Calculated properties

Cl⁺ fragment ion production via e⁻ + SnFCl2 → SnFCl + Cl⁺ + 2e⁻ in the gas phase by r2SCAN-D4//ωB97X-D3(BJ) (remark: not checked against measurements) => thermochemical threshold Eth(0 K) 14.93 eV
3-atom Ru cluster on Ru(0001), with a quarter layer of O in hcp hollows (2×2), most stable structure found, including reactions with the surface by r2SCAN+rVV10 (remark: this method missed its lab check; it reacts with the surface, and a lower structure may well be missing; the slab's magnetism may be an artefact) => per-atom dissociation energy of the supported cluster into isolated adatoms 1.23 eV, formation energy per metal atom (reference: bulk metal) 1.18 eV, cohesive energy per atom of the adsorbed cluster, including its bonding to the surface, vs. free atoms (positive = bound) 5.49 eV
amorphous mixed oxide of indium, gallium and zinc in the atomic proportions 5:1:6, O atom (of a hydroxyl; neighbours Zn at 2.03 Å (which has 4 O), In at 2.25 Å (6 O), In at 2.33 Å (6 O); H at 0.971 Å; 0.97 Å from the defect) at interstitial H (charge +1; as a hydroxyl; nearest metals Zn at 2.4 Å, Zn at 2.6 Å, In at 2.7 Å, In at 2.9 Å and Zn at 3.0 Å) by LAK with a full core hole on r2SCAN geometries (remark: such values missed their lab check; a learned potential made the glass) => change in oxygen K-edge X-ray absorption onset energy from that of the same atom without the defect 1.95 eV, centre-of-gravity shift of the O K-edge absorption spectrum with respect to the same atom in the defect-free cell 0.86 eV
clean (-111) facet of m-HfO2, band of the symmetric Si-C stretch of CH3 bonded to Si (one mode per cell) at the reacting site after the step SiMe3(NMe2) → SiMe3* + NMe2*, 1.3 nm² surface cell by r2SCAN+rVV10 (remark: such values missed their lab check in r2SCAN+rVV10; the product may have lower forms) => vibrational frequency in the harmonic approximation 623 cm⁻¹, harmonic wavenumber ν̃ of the deuterated analogue (D instead of H) 550 cm⁻¹
amorphous SiO2, one He atom, at one cell's bottleneck, in a ring of 9 Si and 9 O atoms, centred 2.24 Å from the nearest atom of the undisturbed glass, closest contact He to O 2.34 Å by rev-vdW-DF2 on r2SCAN+rVV10 geometries (remark: not checked against measurements; a learned potential made the glass) => energy barrier for permeation from the gas phase to the highest saddle point on the most favourable path through the glass 0.24 eV, diffusion barrier (highest point on the lowest-barrier path through the glass, relative to the lowest-energy site) 0.30 eV
reactant complex of the gas-phase reaction Al(CH3CH(CH3)O)(CH3)2 + Si(O)(OSiH3)3 → Al(CH3C(CH3)O)(CH3)2 + Si(OH)(OSiH3)3, doublet; second reactant: a molecular model of a non-bridging oxygen, which is an Si-O radical; surface modeled: silica by ωB97M-V//ωB97X-D3(BJ) (remark: not checked against measurements) => H(298 K) − ΣH(free reactants, 298 K) -279.7 kJ/mol
indium gallium oxide (amorphous, 1 In per 1 Ga), H atom (neighbours In at 2.21 Å (which has 5 O); nearest O at 2.60 and 2.63 Å; H at 0.843 Å) at an O vacancy holding two H (charge +1; as H2; the missing O was bonded to 3 Ga; nearest metals Ga at 1.8 Å, Ga at 2.2 Å, Ga at 2.3 Å, Ga at 3.3 Å and In at 3.4 Å) by r2SCAN (remark: a learned potential made the glass; it may ionize in a larger cell; this form is never the stable one in HSE06) => s contribution to the local spin moment in the PAW sphere 0.043 electrons
isolated neutral As–Bi atom pair, lowest electronic state found, relative to the separated-atom limit by scalar-relativistic MP2 (remark: not checked against measurements; lacks spin-orbit coupling, which matters here) => interaction energy at a separation of 1.1 Å 149.7 eV, interaction energy at a separation of 1.2 Å 96.12 eV, interaction energy at a separation of 1.3 Å 62.21 eV, interaction energy at a separation of 1.4 Å 40.14 eV, interaction energy at a separation of 1.5 Å 25.44 eV, interaction energy at a separation of 1.6 Å 15.51 eV
amorphous mixed oxide of indium, gallium and zinc in the atomic proportions 10:1:1, In atom (with a share of the trapped electrons; neighbours O at 2.16, 2.22, 2.31 and 2.41 Å; nearest metal In at 3.19 Å; 1.85 Å from the defect) at an O vacancy (charge 0; the missing O was bonded to 3 In; nearest metals In at 1.9 Å, In at 2.0 Å, In at 2.3 Å, In at 3.5 Å and In at 3.8 Å) by r2SCAN (remark: not checked against measurements; a learned potential made the glass; it may ionize in a larger cell; with the core hole its sign may differ) => ΔEB(In 1s, initial state) with respect to the pristine-film In average 0.48 eV, ΔEB(In 1s, initial state) with respect to the same site in the defect-free cell 0.27 eV
amorphous Ga-Zn oxide (Ga:Zn = 1:5), O atom (bonded to 4 Zn; 3.23 Å from the defect) at an O vacancy (charge +2; the missing O was bonded to 1 Ga and 3 Zn; nearest metals Zn at 2.3 Å, Zn at 2.4 Å, Ga at 2.7 Å, Zn at 2.7 Å and Zn at 3.2 Å) by HSE06 on r2SCAN geometries (remark: such values missed their lab check; a learned potential made the glass) => ¹⁷O quadrupolar coupling constant C_Q 2.35 MHz
amorphous Al2O3 with 7.2×10¹⁴ OH/cm², (diethylamino)trimethylsilane adsorbed, surface cell area 1.11 nm² by transition-state theory on HSE06-D3(BJ)//r2SCAN+rVV10 (remark: not checked against measurements; one patch of a glass that a learned potential made; the slab has a lower form) => Arrhenius activation energy of molecular desorption at 250 °C 1.09 eV, decadic logarithm of the molecular desorption rate constant in s⁻¹ at 150 °C 5.9, decadic logarithm of the molecular desorption rate constant in s⁻¹ at 250 °C 8.4, decadic logarithm of the molecular desorption rate constant in s⁻¹ at 350 °C 10.1, decadic logarithm of the molecular desorption rate constant in s⁻¹ at 450 °C 11.3
In-Ta co-doped m-ZrO2 (P21/c), 12.5 cat% In and 12.5 cat% Ta, fully relaxed Zr24In4Ta4O64 supercell, one special quasi-random structure by PBEsol (remark: not checked against measurements) => tr(ε∞)/3 5.35
amorphous In-Ga-Zn oxide (In:Ga:Zn = 1:1:4), Zn atom (bonded to 4 O at 1.92 to 2.03 Å), defect-free, quenched sample 2 by HSE06 on r2SCAN geometries (remark: such values missed their lab check; a learned potential made the glass) => ⁶⁷Zn NMR quadrupolar coupling parameter C_Q -21.3 MHz
HNC → NH + C (gas phase), parent molecule: hydrogen isocyanide by r2SCAN-D4//ωB97X-D3(BJ) (remark: not checked against measurements) => energy required to break the bond at T = 0 K 8.84 eV
the gas-phase dissociative ionization e⁻ + GaMe2(SH) → GaMe2⁺ + SH + 2 e⁻ by PBE0-D3(BJ)//ωB97X-D3(BJ) (remark: not checked against measurements) => thermochemical threshold Eth(0 K) 9.68 eV
bare Cu(111), reaction SiMe2(tBu)(NMe2) → SiMe2(tBu)* + NMe2* (SiMe2(tBu)(NMe2) = (tert-butyl)(dimethylamino)dimethylsilane), 0.88 nm² cell, gas at 10 Pa by transition-state theory on rev-vdW-DF2//r2SCAN+rVV10 (remark: this method missed its lab check on sticking probabilities; the product can fall back, so it assumes a further step that takes 1 s; with estimated vibrations) => base-10 logarithm of the per-site net rate in s⁻¹ at 150 °C, assuming no competing reactions -18.2, base-10 logarithm of the per-site net rate in s⁻¹ at 250 °C, assuming no competing reactions -15.1, base-10 logarithm of the per-site net rate in s⁻¹ at 350 °C, assuming no competing reactions -14.2, base-10 logarithm of the per-site net rate in s⁻¹ at 450 °C, assuming no competing reactions -14.2